[r2SCAN+rVV10] unterminated amorphous InGaZnO4, reaction AlCl3 → AlCl2* + Cl* (dissociative adsorption), slab area 1.16 nm² per cell (remark: one patch of a glass that a learned potential made): saddle-point distance R(Al···O) of the bond formed in the reaction = 1.85 angstrom, saddle-point distance R(Cl···Zn) of the bond formed in the reaction = 2.21 angstrom, TS bond length of the scissile Al-Cl bond = 2.72 angstrom
[r2SCAN+rVV10] α-cristobalite SiO2(101) with 4.9 single silanols per nm², reaction O-AlMe2* + H2O → O-AlMe(OH)* + CH4 (co-reactant's ligand exchange; following O-H* + AlMe3 → O-AlMe2* + CH4; the grafted Al is bonded to one O and one OH of the surface), 1.63 nm² cell: TS distance between the Al and O atoms that become bonded = 1.82 angstrom, TS distance between the H and O atoms that become bonded = 1.37 angstrom, TS distance between the H and C atoms that become bonded = 1.37 angstrom, transition-state interatomic distance of the O–H bond broken in the reaction, smaller of two values = 1.07 angstrom, R(O-H) in the transition-state geometry, longer of the two bonds broken = 1.28 angstrom, d(Al–C) at the TS (bond cleaved) = 2.11 angstrom